## NaClF6 [No. 166]
PBEsol results
remark: doubtful: the cell is unstable against strain in DFT
C11: 34.57 GPa
C12: 18.58 GPa
C13: 5.00 GPa
C33: 50.22 GPa
C44: -125.7 GPa

## Mo5WRu4 [P4/mmm]
r²SCAN results
remark: doubtful: the cell is unstable against strain in DFT
C11: 257.7 GPa
C12: 381.5 GPa
C13: 209.7 GPa
C33: 385.7 GPa
C44: 106.5 GPa

## Ge3ZnS3Se [R3m]
PET-OMat-S (machine-learned potential) results
remark: doubtful: it relaxed to a cell whose proportions differ from the given one's by over 8%
C11: -9.37 GPa
C12: 120.6 GPa
C13: 12.94 GPa
C33: 13.86 GPa
C44: -98.25 GPa

## Cu2SrSe2 [No. 164]
WC results
remark: doubtful: the cell is unstable against strain in DFT
C11: 119.7 GPa
C12: 48.31 GPa
C13: 43.78 GPa
C33: 122.6 GPa
C44: -34.02 GPa

## Ti4Nb5 [P-3m1]
PET-MAD-S 1.6 (machine-learned potential) results
C11: 129.7 GPa
C12: 108.3 GPa
C13: 105.4 GPa
C33: 140.6 GPa
C44: 1.06 GPa

## CsAgGeF6 [No. 149]
r²SCAN results
C11: 42.16 GPa
C12: 38.46 GPa
C13: 16.84 GPa
C33: 24.72 GPa
C44: 11.15 GPa

## Sc2Pt6B [Fm-3m]
r²SCAN results
remark: doubtful: the cell is unstable against strain in DFT
C11: 249.2 GPa
C12: 196.8 GPa
C44: -81.46 GPa

## Cs2MnBr4 [I4/mmm], on the lattice of Cs2MnCl4
r²SCAN results
C11: 67.15 GPa
C12: 25.90 GPa
C13: 24.35 GPa
C33: 72.97 GPa
C44: -5.21 GPa
max. atomic spin moment m_s: 4.549 Bohr magnetons